Relaxed structures from a DFT study of interstitial O near the interface of monoclinic HfO2(001) on amorphous SiO2

They can include metastable forms and reference structures, such as a clean host or a free molecule. Learned potentials proposed many of the starting structures, and made any amorphous part.

A periodic cell (Hf50O179Si39, charge +1, net moment 1 μB), relaxed in HSE06:
268
Lattice="11.4649 0 0 0.1224 11.5557 0 0 0 26.6217" pbc="T T T"
O 10.492 1.814 0.088
O 0.527 4.06 0.052
O 2.883 8.622 0.09
O 7.936 8.821 0.098
O 3.45 11.303 0.091
O 1.181 6.724 0.213
O 6.131 4.133 0.301
O 2.775 2.274 0.513
O 9.643 5.272 0.537
O 0.587 9.299 0.462
O 7.434 0.269 0.564
Hf 5.679 11.367 0.615
O 5.446 6.995 0.78
Hf 9.998 8.978 0.935
Hf 3.534 6.759 0.953
Hf 0.777 2.216 1.21
Hf 7.737 4.499 1.224
Hf 9.088 0.796 1.354
Hf 4.72 3.171 1.376
Hf 2.402 10.072 1.539
Hf 0.13 5.569 1.582
Hf 6.812 7.991 1.673
O 1.191 0.298 1.803
O 8.311 2.696 1.796
O 3.618 4.871 1.769
O 5.84 9.734 1.878
O 10.631 7.337 2
O 5.51 1.442 2.365
O 10.101 10.689 2.366
O 0.918 3.749 2.546
O 7.742 6.163 2.456
O 3.272 8.364 2.575
O 10.796 1.743 2.723
O 8.617 8.662 2.705
O 6.313 4.015 2.823
O 1.691 6.246 2.822
O 3.84 10.964 2.808
O 3.533 2.795 3.228
O 10.347 5.105 3.24
O 1.129 9.646 3.158
O 8.15 0.552 3.255
O 5.892 7.586 3.494
Hf 0.156 11.474 3.549
Hf 7.216 2.319 3.679
Hf 2.643 4.594 3.693
Hf 9.492 6.96 3.705
Hf 4.826 9.34 3.752
Hf 4.184 1.052 3.994
Hf 1.753 7.903 4.134
Hf 8.61 10.281 4.097
Hf 10.89 3.345 4.16
Hf 6.323 5.687 4.178
O 2.033 0.757 4.341
O 8.899 3.022 4.524
O 4.327 5.379 4.482
O 6.639 10.032 4.465
O 11.216 7.539 4.577
O 1.863 11.093 4.823
O 5.944 1.341 5.037
O 10.485 10.526 5.021
O 1.341 3.603 5.108
O 8.226 5.921 5.115
O 3.634 8.273 5.154
O 11.248 1.424 5.322
O 6.63 3.792 5.388
O 2.071 6.071 5.411
O 8.935 8.376 5.362
O 4.432 10.757 5.356
O 3.612 2.035 5.863
O 1.355 8.925 5.937
O 8.283 11.306 5.921
O 10.528 4.372 5.962
O 5.957 6.602 6.044
Hf 10.835 8.628 6.343
Hf 6.298 10.959 6.333
Hf 1.605 1.845 6.394
Hf 8.497 4.066 6.361
Hf 3.932 6.37 6.382
Hf 9.911 0.429 6.703
Hf 5.322 2.771 6.728
Hf 3.101 9.686 6.737
Hf 0.767 5.112 6.809
Hf 7.697 7.348 6.797
O 8.987 2.243 7.136
O 6.724 9.127 7.111
O 2.199 11.528 7.092
O 4.372 4.548 7.15
O 11.306 6.869 7.245
O 10.902 10.305 7.619
O 6.201 1.063 7.662
O 1.656 3.387 7.732
O 8.579 5.663 7.771
O 3.995 7.982 7.751
O 4.79 10.523 7.94
O 0.114 1.324 7.96
O 7.03 3.627 7.996
O 2.457 5.93 8.046
O 9.358 8.211 8.029
O 8.834 0.088 8.505
O 4.258 2.439 8.523
O 2.018 9.336 8.501
O 11.164 4.728 8.631
O 6.665 7.038 8.678
Hf 7.914 1.877 8.912
Hf 1.085 11.134 8.898
Hf 3.338 4.233 9.002
Hf 5.665 8.812 8.952
Hf 10.226 6.53 9.089
Hf 4.694 0.609 9.296
Hf 0.144 2.919 9.416
Hf 9.371 9.844 9.369
Hf 7.104 5.215 9.454
Hf 2.489 7.581 9.46
O 2.702 0.267 9.686
O 7.388 9.546 9.732
O 9.634 2.445 9.882
O 5.101 4.896 9.875
O 0.531 7.119 9.923
O 11.251 10.155 10.196
O 6.583 0.858 10.253
O 2.02 3.203 10.314
O 8.967 5.381 10.397
O 4.426 7.75 10.385
O 7.338 3.3 10.539
O 5.137 10.241 10.519
O 0.463 1.008 10.561
O 2.841 5.62 10.646
O 9.696 7.925 10.728
O 4.313 1.643 11.064
O 2.111 8.847 11.107
O 8.966 10.967 11.133
O 11.248 3.877 11.272
Hf 2.317 1.225 11.548
O 6.718 6.128 11.517
Hf 9.207 3.63 11.609
Hf 4.71 5.934 11.648
Hf 7.059 10.47 11.614
Hf 0.115 8.251 11.723
Hf 6.125 2.209 11.805
Hf 10.751 11.545 11.845
Hf 3.854 9.48 11.909
Hf 1.557 4.608 12.053
O 3.022 11.152 12.349
Hf 8.406 7.042 12.411
O 7.523 8.771 12.379
O 5.009 3.872 12.5
O 1.466 6.878 12.58
O 11.006 9.84 12.702
O 9.63 1.661 12.802
O 7.204 0.681 12.879
O 2.544 2.905 12.857
O 4.007 7.708 12.992
O 7.61 3.077 13.05
O 9.341 4.955 13.092
O 5.453 10.52 13.089
O 0.691 0.657 13.159
O 10.482 7.074 13.18
O 3.285 5.397 13.284
O 4.782 1.612 13.597
Si 3.999 3.12 13.559
Si 2.718 6.891 13.601
Si 8.243 1.71 13.658
O 0.465 4.787 13.66
Si 10.578 5.586 13.95
Si 5.031 0.065 14.243
O 1.597 9.828 14.271
O 8.072 6.935 14.376
Si 0.823 11.288 14.479
O 3.895 3.52 15.072
O 2.307 7.419 15.071
O 10.778 11.02 15.054
O 3.912 11.075 15.072
O 8.197 1.682 15.276
O 6.136 0.258 15.387
O 10.393 5.371 15.542
Si 1.614 8.81 15.546
O 8.966 9.103 15.568
O 1.504 0.41 15.729
Si 8.23 7.659 15.793
O 11.536 8.656 15.97
Si 10.35 9.777 16.018
Si 6.889 1.389 16.246
Si 2.899 11.136 16.312
O 6.002 2.742 16.443
O 6.771 7.846 16.433
Si 4.611 3.587 16.507
O 2.462 9.607 16.682
O 4.785 5.162 16.791
O 9.037 6.884 16.992
Si 10.256 5.833 17.084
O 3.538 2.974 17.532
O 10.229 10.338 17.508
O 3.417 0.332 17.571
O 0.164 6.54 17.561
O 7.204 0.775 17.703
O 4.577 7.708 17.673
Si 6.087 8.312 17.802
Si 4.207 6.149 17.943
O 6.33 9.896 17.878
O 2.629 5.984 18.129
O 10.019 4.669 18.227
Si 3.081 1.695 18.387
O 1.508 1.706 18.71
Si 7.036 11.08 18.721
Si 1.207 6.355 18.772
Si 10.065 10.589 19.079
O 6.659 7.692 19.201
O 4.979 5.662 19.273
O 8.471 10.696 19.383
O 10.747 0.372 19.459
O 1.331 7.712 19.618
O 3.979 1.724 19.71
Si 10.718 4.37 19.692
O 0.657 5.176 19.727
Si 0.392 1.462 19.861
O 10.749 9.38 19.916
O 5.949 11.378 19.873
O 11.028 2.827 20.004
Si 6.149 6.43 20.067
O 7.385 5.446 20.336
Si 0.727 8.909 20.486
O 1.819 10.115 20.455
Si 4.82 0.77 20.693
O 9.799 4.848 20.937
O 1.19 0.989 21.213
O 5.835 1.69 21.533
O 5.476 6.814 21.501
Si 8.332 4.987 21.557
Si 2.2 11.222 21.586
O 3.804 11.526 21.561
O 5.223 4.177 21.988
O 0.548 8.462 22.039
O 7.749 3.568 22.146
Si 6.248 2.983 22.373
Si 5.034 5.681 22.565
O 8.304 6.144 22.717
O 1.719 10.586 23.023
O 3.544 5.812 23.11
Si 0.759 9.304 23.396
O 6.056 2.468 23.91
O 5.993 5.797 23.865
Si 7.389 6.556 23.998
O 10.795 9.774 23.97
O 10.138 0.668 24.32
O 7.127 8.122 24.252
O 11.262 2.948 24.408
O 1.698 4.681 24.364
O 8.287 10.373 24.475
O 3.525 1.405 24.584
Si 3.214 5.158 24.558
O 1.356 8.366 24.575
O 10.688 5.45 24.758
Si 9.812 10.734 24.787
Si 4.797 2.413 24.891
O 4.115 3.861 24.941
Si 0.33 4.329 25.059
Si 11.1 1.579 25.193
O 8.125 5.98 25.336
Si 7.285 9.374 25.269
O 1.127 1.043 25.689
O 3.45 6.189 25.723
O 5.947 10.155 25.685
Si 9.673 6.166 25.777
Si 2.764 1.075 25.975
O 10.128 7.675 26.001
Si 1.391 8.194 26.17
O 5.192 1.803 26.367
O 9.953 10.743 26.41

A periodic cell (Hf50O179Si39, charge +1, net moment 1 μB), relaxed in HSE06:
268
Lattice="11.4649 0 0 0.1224 11.5557 0 0 0 26.6217" pbc="T T T"
O 0.537 4.095 0.043
O 10.51 1.84 0.104
O 2.894 8.658 0.084
O 7.954 8.849 0.102
O 3.461 11.336 0.097
O 1.2 6.753 0.214
O 6.162 4.159 0.305
O 2.791 2.312 0.491
O 9.648 5.307 0.527
O 0.605 9.324 0.505
O 7.465 0.271 0.621
Hf 5.703 11.41 0.649
O 5.477 7.033 0.735
Hf 3.569 6.799 0.917
Hf 10.013 9.028 0.965
Hf 0.798 2.252 1.209
Hf 7.764 4.498 1.241
Hf 9.136 0.802 1.4
Hf 4.726 3.198 1.362
Hf 2.414 10.11 1.546
Hf 0.134 5.606 1.565
Hf 6.837 8.004 1.663
O 1.218 0.337 1.795
O 8.32 2.698 1.817
O 3.631 4.925 1.758
O 5.857 9.741 1.883
O 10.649 7.378 2.017
O 5.472 1.47 2.361
O 10.141 10.707 2.406
O 0.901 3.801 2.527
O 7.757 6.18 2.458
O 3.29 8.371 2.565
O 10.834 1.76 2.734
O 8.626 8.684 2.72
O 6.311 4.029 2.824
O 1.677 6.283 2.825
O 3.858 10.968 2.799
O 3.499 2.839 3.169
O 10.32 5.14 3.217
O 8.151 0.568 3.285
O 1.249 9.745 3.265
O 5.893 7.58 3.477
Hf 0.227 0.013 3.647
Hf 7.139 2.293 3.678
Hf 2.636 4.634 3.655
Hf 9.504 6.99 3.706
Hf 4.855 9.351 3.729
Hf 3.978 1.073 4
Hf 10.823 3.382 4.119
Hf 1.777 7.942 4.116
Hf 8.681 10.315 4.095
Hf 6.335 5.695 4.163
O 1.945 0.785 4.458
O 8.85 3.052 4.503
O 4.339 5.353 4.479
O 6.67 10.033 4.455
O 11.248 7.564 4.585
O 5.844 1.308 5.03
O 1.288 3.656 5.073
O 8.229 5.937 5.112
O 3.677 8.189 5.143
O 10.565 10.568 5.058
O 11.134 1.5 5.332
O 6.617 3.772 5.391
O 2.076 6.07 5.412
O 8.976 8.393 5.377
O 4.383 10.674 5.376
O 3.592 2.197 5.803
O 1.408 9.013 5.918
O 8.296 11.3 5.929
O 10.505 4.394 5.95
O 5.97 6.581 6.043
Hf 1.546 1.929 6.2
Hf 8.495 4.056 6.349
Hf 10.871 8.639 6.339
Hf 6.3 10.938 6.298
Hf 3.95 6.292 6.361
Hf 9.919 0.424 6.717
Hf 5.348 2.756 6.723
Hf 3.225 9.473 6.735
Hf 0.757 5.125 6.799
Hf 7.711 7.342 6.789
O 2.242 11.394 6.987
O 8.992 2.232 7.144
O 6.727 9.11 7.111
O 4.385 4.519 7.165
O 11.328 6.893 7.265
O 2.904 0.813 7.486
O 6.191 1.022 7.646
O 1.629 3.418 7.695
O 10.928 10.285 7.653
O 8.58 5.652 7.766
O 4.039 7.884 7.767
O 0.197 1.242 7.936
O 7.032 3.609 7.987
O 2.448 5.916 8.045
O 9.356 8.203 8.037
O 4.787 10.441 7.952
O 8.841 0.064 8.519
O 2.031 9.288 8.488
O 4.346 2.467 8.577
O 11.14 4.712 8.626
O 6.684 7.02 8.684
Hf 7.903 1.853 8.907
Hf 3.322 4.206 8.99
Hf 5.675 8.777 8.972
Hf 1.013 11.034 8.975
Hf 10.211 6.511 9.089
Hf 4.663 0.575 9.273
Hf 0.149 2.889 9.368
Hf 7.092 5.19 9.443
Hf 9.338 9.813 9.383
Hf 2.47 7.532 9.481
O 2.67 0.153 9.721
O 7.38 9.52 9.752
O 9.633 2.419 9.863
O 5.088 4.902 9.869
O 0.514 7.086 9.949
O 6.559 0.826 10.236
O 11.225 10.095 10.233
O 2.01 3.145 10.286
O 8.953 5.355 10.393
O 4.407 7.726 10.395
O 7.327 3.267 10.522
O 5.131 10.211 10.532
O 0.431 0.954 10.567
O 2.82 5.584 10.644
O 9.676 7.898 10.741
O 4.284 1.579 11.06
O 2.087 8.829 11.111
O 8.949 10.944 11.149
O 11.247 3.84 11.25
O 6.707 6.103 11.527
Hf 2.291 1.19 11.558
Hf 9.203 3.609 11.587
Hf 4.701 5.91 11.645
Hf 7.037 10.451 11.631
Hf 0.094 8.221 11.745
Hf 6.099 2.18 11.782
Hf 3.836 9.459 11.913
Hf 10.721 11.528 11.883
Hf 1.537 4.578 12.045
Hf 8.387 7.018 12.417
O 7.503 8.749 12.388
O 3 11.125 12.37
O 4.983 3.841 12.474
O 1.454 6.853 12.586
O 10.987 9.816 12.722
O 9.61 1.643 12.809
O 2.525 2.88 12.848
O 7.182 0.668 12.874
O 7.585 3.063 13.024
O 3.993 7.689 12.996
O 9.334 4.923 13.084
O 5.435 10.501 13.101
O 0.676 0.643 13.174
O 10.468 7.046 13.189
O 3.275 5.373 13.281
Si 3.982 3.1 13.548
O 4.76 1.592 13.59
Si 2.708 6.866 13.605
Si 8.215 1.706 13.651
O 0.451 4.758 13.653
Si 10.563 5.554 13.952
Si 5.012 0.051 14.25
O 1.586 9.816 14.282
O 8.062 6.909 14.381
Si 0.816 11.275 14.496
O 3.885 3.509 15.059
O 2.297 7.402 15.073
O 10.77 11.009 15.069
O 3.902 11.057 15.088
O 8.176 1.688 15.268
O 6.121 0.26 15.386
O 10.384 5.345 15.544
Si 1.606 8.793 15.554
O 8.961 9.088 15.556
O 1.497 0.4 15.742
Si 8.225 7.646 15.791
O 11.526 8.637 15.971
Si 10.341 9.758 16.024
Si 6.873 1.393 16.244
Si 2.889 11.123 16.328
O 5.987 2.747 16.439
O 6.768 7.846 16.429
Si 4.593 3.588 16.497
O 2.449 9.592 16.692
O 4.76 5.164 16.774
O 9.036 6.875 16.988
Si 10.253 5.821 17.084
O 3.52 2.969 17.517
O 10.216 10.305 17.517
O 3.403 0.324 17.585
O 0.164 6.527 17.555
O 7.196 0.782 17.699
O 4.575 7.714 17.665
Si 6.084 8.319 17.796
Si 4.204 6.154 17.936
O 6.324 9.904 17.87
O 2.628 5.998 18.139
O 10.013 4.665 18.231
Si 3.069 1.698 18.386
O 1.496 1.716 18.706
Si 7.027 11.087 18.719
Si 1.2 6.356 18.774
Si 10.055 10.588 19.084
O 6.662 7.702 19.191
O 4.993 5.662 19.254
O 10.74 0.376 19.439
O 8.46 10.704 19.383
O 1.304 7.714 19.621
O 3.972 1.741 19.705
Si 10.715 4.371 19.697
O 0.659 5.168 19.723
Si 0.381 1.465 19.856
O 10.738 9.393 19.939
O 5.938 11.39 19.866
O 11.014 2.827 20.01
Si 6.155 6.436 20.054
O 7.393 5.458 20.324
Si 0.719 8.915 20.497
O 1.818 10.115 20.457
Si 4.816 0.789 20.689
O 9.806 4.867 20.94
O 1.18 0.99 21.204
O 5.836 1.712 21.519
O 5.476 6.829 21.482
Si 8.336 5.011 21.554
Si 2.198 11.23 21.582
O 3.8 11.544 21.554
O 5.239 4.199 21.986
O 7.76 3.589 22.142
O 0.55 8.472 22.052
Si 6.259 3 22.365
Si 5.044 5.703 22.558
O 8.301 6.181 22.699
O 1.721 10.602 23.021
O 3.549 5.822 23.093
Si 0.755 9.328 23.403
O 6.071 2.48 23.899
O 5.999 5.843 23.857
Si 7.396 6.603 23.987
O 10.79 9.806 23.964
O 7.131 8.168 24.249
O 10.143 0.7 24.331
O 11.245 2.983 24.413
O 1.71 4.682 24.352
Si 3.223 5.169 24.543
O 8.293 10.416 24.493
O 3.543 1.423 24.579
O 1.348 8.404 24.591
O 10.711 5.5 24.755
Si 9.82 10.767 24.798
Si 4.815 2.429 24.885
O 4.137 3.882 24.932
Si 0.336 4.36 25.052
Si 11.104 1.613 25.202
O 8.146 6.033 25.314
Si 7.291 9.412 25.281
O 1.139 1.077 25.678
O 3.456 6.212 25.697
O 5.96 10.197 25.706
Si 9.688 6.214 25.772
Si 2.775 1.099 25.968
O 10.156 7.715 26.022
Si 1.395 8.229 26.185
O 5.219 1.829 26.36
O 9.979 10.771 26.42

A periodic cell (Hf50O179Si39), relaxed in HSE06:
268
Lattice="11.4649 0 0 0.1224 11.5557 0 0 0 26.6217" pbc="T T T"
O 2.893 8.588 0.099
O 7.948 8.79 0.085
O 3.507 11.262 0.06
O 10.816 1.699 0.208
O 2.708 2.225 0.168
O 0.598 4.092 0.181
O 1.197 6.722 0.233
O 6.184 4.116 0.277
O 0.606 9.301 0.505
O 9.645 5.301 0.572
Hf 5.749 11.367 0.593
O 7.505 0.274 0.66
O 5.398 6.964 0.903
Hf 3.47 6.724 1.046
Hf 10.005 9.014 0.964
Hf 4.732 3.154 1.255
Hf 7.76 4.496 1.264
Hf 9.22 0.829 1.403
Hf 1.088 2.293 1.438
Hf 2.424 10.081 1.534
Hf 0.11 5.607 1.633
Hf 6.805 7.996 1.674
O 1.262 0.293 1.819
O 8.37 2.712 1.802
O 3.631 4.788 1.802
O 5.838 9.742 1.859
O 10.652 7.391 2.04
O 5.413 1.557 2.389
O 10.146 10.706 2.395
O 7.74 6.189 2.469
O 3.3 8.374 2.583
O 0.825 3.9 2.658
O 8.608 8.7 2.705
O 10.9 1.75 2.804
O 2.979 2.546 2.767
O 6.303 4.031 2.817
O 1.776 6.254 2.813
O 3.859 10.978 2.781
O 8.175 0.6 3.281
O 10.265 5.155 3.261
O 1.247 9.705 3.257
O 5.948 7.646 3.536
Hf 7.123 2.298 3.694
Hf 2.644 4.495 3.709
Hf 9.475 7.005 3.723
Hf 4.835 9.368 3.75
Hf 0.34 11.52 3.656
Hf 3.893 1.066 3.95
Hf 1.775 7.917 4.132
Hf 8.649 10.33 4.082
Hf 10.814 3.377 4.166
Hf 6.312 5.72 4.162
O 4.307 5.489 4.403
O 6.637 10.092 4.437
O 1.892 0.747 4.5
O 8.83 3.057 4.517
O 11.228 7.551 4.585
O 5.833 1.317 5.033
O 3.965 3.088 5.068
O 1.27 3.577 5.14
O 8.212 5.968 5.135
O 10.522 10.552 5.053
O 3.632 8.269 5.164
O 4.341 10.753 5.334
O 11.069 1.47 5.38
O 6.636 3.828 5.383
O 2.055 6.042 5.423
O 8.941 8.413 5.372
O 3.531 2.015 5.939
O 1.353 8.992 5.916
O 8.248 11.314 5.918
O 10.489 4.401 5.978
O 5.942 6.599 6.05
Hf 1.401 1.738 6.33
Hf 10.842 8.635 6.339
Hf 6.244 11.011 6.277
Hf 8.487 4.09 6.354
Hf 3.92 6.383 6.36
Hf 9.838 0.41 6.728
Hf 5.374 2.855 6.727
Hf 3.085 9.684 6.741
Hf 0.765 5.082 6.805
Hf 7.678 7.375 6.788
O 8.937 2.253 7.145
O 6.682 9.147 7.084
O 2.139 11.497 7.077
O 4.387 4.595 7.195
O 11.304 6.872 7.249
O 6.194 1.085 7.652
O 1.615 3.353 7.733
O 10.857 10.29 7.655
O 8.549 5.674 7.786
O 3.973 7.98 7.758
O 4.763 10.551 7.922
O 0.052 1.295 7.972
O 6.986 3.647 7.987
O 2.425 5.924 8.05
O 9.335 8.206 8.032
O 8.788 0.088 8.532
O 4.25 2.452 8.511
O 1.989 9.322 8.506
O 11.135 4.725 8.636
O 6.641 7.058 8.677
Hf 7.889 1.885 8.908
Hf 5.647 8.833 8.927
Hf 1.074 11.123 8.894
Hf 3.31 4.227 8.986
Hf 10.214 6.53 9.072
Hf 4.679 0.629 9.276
Hf 0.137 2.917 9.4
Hf 7.079 5.239 9.448
Hf 9.361 9.834 9.368
Hf 2.473 7.57 9.451
O 2.689 0.27 9.682
O 7.372 9.546 9.728
O 9.617 2.45 9.878
O 5.08 4.9 9.88
O 0.512 7.119 9.93
O 11.239 10.147 10.211
O 6.561 0.86 10.251
O 2.003 3.2 10.323
O 8.942 5.398 10.407
O 4.406 7.755 10.382
O 7.317 3.309 10.525
O 5.119 10.247 10.505
O 0.45 1.007 10.559
O 2.819 5.621 10.642
O 9.677 7.934 10.729
O 4.296 1.653 11.059
O 2.093 8.851 11.105
O 8.951 10.961 11.141
O 11.233 3.885 11.264
Hf 2.305 1.226 11.538
O 6.699 6.14 11.512
Hf 9.194 3.641 11.589
Hf 4.692 5.942 11.632
Hf 7.043 10.469 11.599
Hf 0.102 8.263 11.715
Hf 6.109 2.216 11.791
Hf 10.736 11.543 11.839
Hf 3.837 9.482 11.892
Hf 1.543 4.606 12.038
Hf 8.396 7.045 12.39
O 7.51 8.772 12.378
O 3.01 11.155 12.351
O 4.996 3.874 12.495
O 1.448 6.889 12.58
O 10.995 9.846 12.715
O 9.617 1.661 12.795
O 7.184 0.687 12.87
O 2.528 2.906 12.859
O 7.596 3.083 13.036
O 3.992 7.721 12.991
O 9.332 4.95 13.089
O 5.441 10.52 13.079
O 0.671 0.656 13.161
O 10.468 7.075 13.171
O 3.273 5.404 13.272
Si 3.986 3.123 13.548
O 4.762 1.612 13.596
Si 8.228 1.716 13.639
Si 2.705 6.896 13.59
O 0.459 4.79 13.653
Si 10.57 5.587 13.934
Si 5.016 0.063 14.229
O 1.586 9.821 14.269
O 8.061 6.926 14.367
Si 0.806 11.278 14.471
O 3.899 3.539 15.059
O 2.302 7.411 15.069
O 10.769 11.008 15.067
O 3.906 11.061 15.067
O 8.184 1.689 15.259
O 6.122 0.259 15.377
O 10.396 5.373 15.53
Si 1.605 8.799 15.539
O 8.954 9.087 15.575
O 1.494 0.403 15.719
Si 8.219 7.639 15.785
O 11.526 8.633 15.958
Si 10.343 9.756 16.016
Si 6.882 1.387 16.228
Si 2.886 11.127 16.299
O 5.99 2.736 16.446
O 6.763 7.82 16.436
Si 4.603 3.587 16.498
O 2.446 9.6 16.678
O 4.788 5.156 16.805
O 9.023 6.861 16.988
Si 10.251 5.821 17.072
O 3.514 2.97 17.505
O 10.235 10.303 17.512
O 3.405 0.325 17.559
O 0.145 6.541 17.569
O 7.219 0.768 17.679
O 4.568 7.711 17.665
Si 6.08 8.309 17.796
Si 4.198 6.153 17.942
O 6.338 9.891 17.85
O 2.619 5.992 18.108
O 10.026 4.638 18.198
Si 3.07 1.692 18.366
O 1.499 1.699 18.697
Si 7.044 11.074 18.695
Si 1.198 6.34 18.768
Si 10.065 10.564 19.079
O 6.633 7.707 19.211
O 4.954 5.681 19.287
O 8.47 10.683 19.37
O 10.749 0.348 19.451
O 1.312 7.676 19.644
O 3.98 1.733 19.68
Si 10.722 4.342 19.666
O 0.671 5.13 19.696
O 5.951 11.381 19.835
Si 0.391 1.44 19.854
O 10.739 9.358 19.926
O 11.017 2.801 19.999
Si 6.132 6.439 20.078
O 7.38 5.461 20.315
O 1.815 10.09 20.429
Si 0.718 8.889 20.501
Si 4.827 0.776 20.656
O 9.802 4.852 20.893
O 1.2 0.962 21.194
O 5.844 1.702 21.482
Si 8.34 4.995 21.525
O 5.477 6.808 21.522
O 3.819 11.51 21.505
Si 2.22 11.195 21.557
O 5.234 4.175 21.988
O 7.764 3.57 22.098
O 0.541 8.463 22.057
Si 6.269 2.979 22.345
Si 5.058 5.67 22.595
O 8.334 6.15 22.682
O 1.788 10.543 22.989
O 3.586 5.81 23.181
Si 0.778 9.319 23.408
O 6.112 2.437 23.869
O 6.053 5.768 23.865
O 10.832 9.864 23.949
Si 7.438 6.552 23.983
O 7.146 8.115 24.227
O 10.087 0.745 24.424
O 1.738 4.697 24.438
O 3.649 1.261 24.472
O 11.436 2.879 24.547
O 8.322 10.356 24.459
Si 3.265 5.116 24.619
O 1.342 8.38 24.598
Si 4.838 2.33 24.835
O 10.734 5.379 24.831
Si 9.825 10.775 24.799
O 4.152 3.779 24.902
Si 0.406 4.291 25.182
O 1.199 0.647 25.349
Si 11.249 1.468 25.263
O 8.186 5.992 25.308
Si 7.325 9.358 25.256
O 6 10.167 25.663
Si 2.748 0.91 25.787
O 3.527 6.085 25.825
Si 9.721 6.167 25.796
O 10.179 7.677 26.018
Si 1.39 8.195 26.196
O 5.262 1.769 26.319
O 9.963 10.733 26.419
